Task: estimate the r2SCAN+rVV10 result for zinc blende Al0.83Sc0.17N doped with 4.17% Y on the cation sites (no applied stress, one SQS realization with cell contents Al38Sc8Y2N48) (remark: the same calculation in HSE06 missed its lab check).
Answer: calculated band gap (counting any defect levels) 3.22 eV

Task: estimate the ωB97X-D3(BJ) result for gaseous CuCl(C2H4)⁻ (doublet, anion of: chloro(ethylene)copper).
Answer: zero-point energy 1.375 eV, smallest harmonic wavenumber 71 1/cm and harmonic wavenumber of the highest-frequency mode 3223 1/cm

Q: What does a collision-limit estimate on r2SCAN-D4//PBE0-D3(BJ) give for the gas-phase reaction [GaMe2Cl]2 → 2 GaMe2Cl (remark: not checked against measurements)?
A: The log10 of the upper limit to the high-pressure-limit rate constant (s⁻¹) at 200 °C is 6.6, the log10 of the upper limit to the high-pressure-limit rate constant (s⁻¹) at 300 °C is 8.7 and the log10 of the upper limit to the high-pressure-limit rate constant (s⁻¹) at 400 °C is 10.1.

Q: What does ωB97M-V//ωB97X-D3(BJ) give for gaseous InMe2(CH2SiMe3) (name: dimethyl(trimethylsilylmethyl)indium)?
A: The weight of In-centered 5p orbitals in the relaxed anion's excess-electron orbital is 56 %, the weight of In-centered 5s orbitals in the relaxed anion's excess-electron orbital is 18 %, the weight of C-centered 2p orbitals in the relaxed anion's excess-electron orbital is 10 %, the weight of H-centered 1s orbitals in the relaxed anion's excess-electron orbital is 5 %, the fraction of the excess-electron orbital not spanned by the occupied free-atom shells at the anion equilibrium geometry is 6 % and the rms radius of the added electron's orbital at the anion equilibrium geometry is 2.4 Å.

Q: What does LAK on r2SCAN geometries give for an In atom (neighbours O at 2.11, 2.13, 2.16 and 2.22 Å; H at 1.83 Å; nearest metal In at 3.19 Å; 1.83 Å from the defect) at interstitial H (charge -1; as H on metal; nearest metals In at 1.8 Å, In at 2.2 Å, In at 2.8 Å, In at 3.4 Å and In at 3.5 Å) in amorphous In2O3 (remark: such values missed their lab check, which had only other elements; a learned potential made the glass; usually not the lowest form at this charge)?
A: The ¹¹⁵In nuclear quadrupole coupling constant (C_Q) is -125 MHz and the asymmetry parameter η of the electric field gradient tensor is 0.50.

Task: estimate the r2SCAN-D4//ωB97X-D3(BJ) result for the gas-phase dissociative electron attachment e⁻ + InClBr → InCl + Br⁻ (remark: not checked against measurements).
Answer: 0 K thermochemical limit for the reaction -1.72 eV

Q: What does RPBE ΔSCF on r2SCAN+rVV10 geometries give for a C atom (bonded to 3 F, and to Si of the surface) of intact adsorbed CF3 on uncovered (111) face of CoSi2 with a terminal silicon–cobalt–silicon trilayer (at a coverage of 0.91/nm²) (remark: its lab check passed, but had no case like this; at best metastable, as a reacted form is lower)?
A: The C 1s binding energy (referenced to the Fermi level, calibrated to one measured line) is 289.58 eV.

Q: What does r2SCAN ΔSCF give for a Ga atom (neighbours O at 1.85, 1.86 and 1.97 Å; H at 1.55 Å; nearest metal Ga at 2.99 Å; 1.55 Å from the defect) at interstitial H (charge -1; as H on metal; nearest metals Ga at 1.6 Å, Zn at 2.9 Å, Ga at 3.2 Å, In at 3.2 Å and Ga at 3.3 Å) in InGaZnO4 with an amorphous structure (remark: not checked against measurements; a learned potential made the glass; usually not the lowest form at this charge; without the cell's charged background, about 0.2 eV higher per unit of positive charge)?
A: The XPS chemical shift ΔEb of the Ga 2p level relative to its mean in the defect-free film is -0.19 eV.

Q: What does rev-vdW-DF2 give for CH3F(a) → CH3(a) + F(a) on RhAl(110)-Al/Rh?
A: The length of the breaking C-F bond in the transition state is 2.04 Å, the magnitude of the imaginary vibrational wavenumber at the saddle point, slab kept rigid is 336 1/cm, the net adsorbate charge at the transition state from Bader analysis is -0.52 e and the zero-point energy correction to the forward activation energy is -0.13 eV.

Q: What does ωB97X-D3(BJ) give for gaseous CF3CH2OCF2CHF2 (name: 1,1,2,2-tetrafluoroethyl 2,2,2-trifluoroethyl ether)?
A: The largest carbon–oxygen bond length is 1.423 Å.

Task: estimate the rev-vdW-DF2 result for the reaction Al(CH3CH(CH2)CH3)2(acac)* → Al(CH3CH(CH2)CH3)2* + acac* on Al/Sc-terminated Al3Sc(111) (acac: acetylacetonate) (remark: this method puts whole depositions too far uphill).
Answer: ΔE of reaction with adsorbates at infinite separation -0.26 eV

Task: estimate the r2SCAN on HSE06 geometries result for a Ti interstitial in GaN (charge +3, spin 1/2, about Cs symmetry, nucleus: Ga with 4 N at 1.93 to 2.10 Å, 6.31 Å from the atom with the most spin).
Answer: nuclear quadrupole coupling constant (NQCC) of gallium-69 34.2 MHz and net unpaired spin inside the atomic Voronoi polyhedron 0.001 electrons

Task: estimate the r2SCAN+rVV10 result for the reaction Mo(CO)6 → Mo(CO)5* + CO on OH-terminated amorphous HfO2 (6.7 OH nm⁻²) (1.19 nm² of surface per supercell) (remark: not checked against measurements; one patch of a glass that a learned potential made).
Answer: reaction energy from the separated reactants to the adsorbed products -0.31 eV, reaction energy from the separated reactants to the separated products 0.05 eV and energy of desorption of the volatile product 0.36 eV

Task: estimate the r2SCAN + Boltzmann transport with a constant relaxation time result for GaPd2Ca2 (space group No. 15) (crystal structure from r²SCAN, cell edges b, c, a in order of increasing length) (remark: this method missed its lab check on Hall coefficients for a constant mean free path; the mean Hall coefficient's sign depends on the scattering that is assumed; so anisotropic that a polycrystal's value can lie far from the mean).
Answer: ordinary Hall coefficient R0 in the weak-field limit at 295 K, averaged over directions (negative for electron-like carriers) -2.94 ×10⁻¹⁰ m³/C

Q: What does r2SCAN give for an O atom (bonded to 4 Zn; 3.71 Å from the defect) at an O vacancy holding one H (charge +1; as H on metal; the missing O was bonded to 2 Ga and 2 Zn; nearest metals Ga at 1.9 Å, Zn at 2.1 Å, Zn at 2.5 Å, Ga at 3.0 Å and Zn at 3.1 Å) in amorphous In-Ga-Zn oxide (In:Ga:Zn = 1:3:6) (remark: not checked against measurements; a learned potential made the glass; without the cell's charged background, about 0.2 eV higher per unit of positive charge; with the core hole its sign may differ)?
A: The initial-state O 1s core-level binding energy shift relative to the O average in the defect-free film is -0.05 eV and the initial-state chemical shift of the O 1s XPS binding energy from the same atom's defect-free value is -0.21 eV.

Q: What does HSE06 give for HfO2 in the polar orthorhombic Pca2_1 structure with Gd replacing 3.12% and Sc replacing 3.12% of the cations, charge-balanced by vacancies on 1.56% of the O sites (σ = 0, Hf30GdScO63 SQS (one configuration), monodomain, direction 1 = longest axis, direction 3 = +P defined from the fluorite structure) (remark: not checked against measurements)?
A: The d33 is -1.5 pm/V, the d31 is -3.6 pm/V, the d32 is -1.4 pm/V, the d15 is -3.3 pm/V, the d24 is 5.9 pm/V and the d33,f of a substrate-clamped film along the c axis is -2.91 pm/V.

Q: What does ωB97M-V//ωB97X-D3(BJ) give for the gas-phase electron-impact dissociative ionization SiF(NCO) + e⁻ → NCO⁺ + SiF + 2e⁻ (remark: not checked against measurements)?
A: The 0 K thermochemical limit for the reaction is 16.64 eV.

Task: estimate the harmonic transition-state theory on rev-vdW-DF2 result for Ti(NH3)Br2(a) → Ti(NH3)Br(a) + Br(a) on TiN(100)-N/Ti (remark: this method missed its lab check on barriers; a lower minimum than the products' lies just after the saddle).
Answer: log10(k_rev/s⁻¹) at 300 °C, per site at unit coverages 13.1

Task: estimate the RPBE ΔSCF on r2SCAN+rVV10 geometries result for a Cl atom (bonded to Hf, and to Rh of the surface; one of 3 alike) of intact adsorbed HfCl4 on bare (111)-oriented rhodium surface (at a coverage of 1.01/nm²) (remark: its lab check passed, but had no case like this).
Answer: Cl 2p3/2 binding energy (referenced to the Fermi level, calibrated to one measured line) 198.41 eV

Q: What does scalar-relativistic r2SCAN give for an isolated pair of neutral Hg and Tl atoms (lowest electronic state found, relative to the separate atoms) (remark: not checked against measurements; lacks spin-orbit coupling, which matters here)?
A: The potential energy of interaction with the atoms 1.2 Å apart is 173.0 eV, the potential energy of interaction with the atoms 1.3 Å apart is 114.5 eV, the potential energy of interaction with the atoms 1.4 Å apart is 75.53 eV, the potential energy of interaction with the atoms 1.5 Å apart is 50.09 eV, the potential energy of interaction with the atoms 1.6 Å apart is 32.88 eV and the potential energy of interaction with the atoms 1.8 Å apart is 13.94 eV.

Q: What does PBEsol on rescaled r2SCAN geometries give for fluorine trapped by the molybdenum vacancy in AlMo3 (space group No. 223) (F adjacent to 1 Al and 2 Mo) (remark: not checked against measurements)?
A: The vacancy trapping energy of interstitial fluorine neglecting zero-point energy (positive when trapping is favorable) is 3.20 eV and the trapping energy of interstitial fluorine at the vacancy (positive if trapping is favourable, including r2SCAN zero-point energy) is 3.24 eV.

Q: What does rev-vdW-DF2 on r2SCAN+rVV10 geometries give for the reaction Si-C + NH3 → Si-NH2 + H-C of one molecule with one Si-C bond in non-crystalline SiOCN with 11 atom % H (represented by Si40O40N18C10H14) (one representative bond, r = 1.86 Å, attacked atom Si (neighbors O ×2, N ×1, C ×1), leaving atom C (neighbors H ×2, Si ×2, angles to the bond 109°/110°/112°)) (remark: the same calculation in r2SCAN+rVV10 missed its lab check on reaction energies; the glass is a bond-switching model)?
A: The ΔEr with respect to the isolated gas molecule and the empty glass host (exothermic if < 0) is 0.45 eV.

Q: What does r2SCAN give for oxygen vacancy in amorphous In–Ga–Zn–O (In:Ga:Zn = 1:3:2) (realization no. 6 of the 168-atom cell, electron chemical potential at the CBM, atomic reference ½O2) (remark: a learned potential made the glass; not checked against measurements)?
A: The E_f at the most stable site (q = +2) is 2.46 eV and the E_f at the most stable site (q = 0) is 2.73 eV.

Q: What does scalar-relativistic ωB97M-V give for a pair of neutral S and Te atoms in vacuum (head-on impact, CM-frame energies, lowest electronic state obtained) (remark: not checked against measurements)?
A: The turning-point distance for a collision energy of 1 eV is 1.776 Å, the turning-point distance for a collision energy of 3 eV is 1.714 Å, the turning-point distance for a collision energy of 10 eV is 1.578 Å, the turning-point distance for a collision energy of 30 eV is 1.379 Å, the turning-point distance for a collision energy of 100 eV is 1.093 Å and the turning-point distance for a collision energy of 300 eV is 0.824 Å.

Task: estimate the transition-state theory on HSE06-D3(BJ)//r2SCAN+rVV10 result for the reaction MoCl5 → MoCl4* + Cl* at a full inhibitor layer of butanethiol (bound by BuSH + OH* → C4H9S* + H2O; 2.7 per nm²) on amorphous TiO2 with 4.1 OH per nm² (1.46 nm² cell, gas at 10 Pa) (remark: not checked against measurements; from a constrained structure, not a true saddle; one patch of a glass that a learned potential made; the product can fall back, so it assumes a further step that takes 1 s; with estimated vibrations).
Answer: log10 of the net turnover frequency in s⁻¹ at 250 °C, neglecting competing reactions -6.0, log10 of the net turnover frequency in s⁻¹ at 400 °C, neglecting competing reactions -6.0 and log10 of the net turnover frequency in s⁻¹ at 550 °C, neglecting competing reactions -7.4

Q: What does r2SCAN-D4//ωB97X-D3(BJ) give for the gas-phase dissociative ionization e⁻ + SiMeCl2 → SiCl2⁺ + CH3 + 2 e⁻ (remark: not checked against measurements)?
A: The 0 K thermochemical limit for the reaction is 11.46 eV.

Task: estimate the PBE0-D3(BJ) result for the gas-phase reaction Mg(tBu)2 → Mg(tBu) + tBu.
Answer: Mg-C internuclear distance to the outgoing ligand in the undissociated reactant 2.130 Å, overall Wiberg-Mayer bond order between the leaving ligand and the rest of the complex 0.45, relaxed force constant of the dissociating bond 134 N/m, sum of Bader atomic charges over the leaving ligand in the reactant -0.75 e and De (frozen fragment geometries) 218 kJ mol⁻¹

Q: What does ωB97X-D3(BJ) give for gaseous Ga(SiF2CH3)(CH3)2?
A: The magnitude of the dipole moment is 2.52 D.

Task: estimate the LDA result for polar Pca2₁ HfO2 with cation-site Sc and anion-site H fractions of 3.12% and 1.56% respectively (no applied stress, one SQS realization with cell contents Hf31ScO63H) (remark: not checked against measurements).
Answer: K_VRH 236 GPa and modulus of rigidity (Hill average) 118 GPa

Q: What does one-shot HSE06 on r2SCAN+rVV10 orbitals and geometries give for a free-standing (001) slab of polar orthorhombic (Pca21) ZrO2 with 12 cation layers (polar axis: c, cell area: 27 Å², adsorbed H2O: 2 per face, H⁺ moved from positive to negative face: 1) (remark: not checked against measurements; sensitive to the arrangement of H; the k-mesh can miss a band edge)?
A: The depth of the bulk conduction band minimum below the vacuum level of the positive polar face is 1.37 eV and the electron affinity E_vac − EC (bulk EC, surface with negative bound polarization charge) is 0.43 eV.

Task: estimate the CCSD(T)//ωB97X-D3(BJ) result for gaseous BMe(NEt2) (name: (diethylamido)(methyl)boron) (remark: not checked against measurements; more diffuse functions might bind the anion more; the ion is at best metastable).
Answer: electron affinity (adiabatic) 0.01 eV and anion vertical electron detachment energy (VEDE) 0.20 eV

Task: estimate the HSE06-D3(BJ)//r2SCAN+rVV10 result for the reaction O-H* + RuO4 → O* and (RuO4·H)* on a-WO3 surface (4.1 OH nm⁻²) representing the native oxide of tungsten (1.46 nm² of surface per supercell) (remark: r2SCAN+rVV10 missed its lab check on barriers; one patch of a glass that a learned potential made).
Answer: activation barrier from the adsorbed state 1.24 eV and ETS relative to the separated reactants 0.66 eV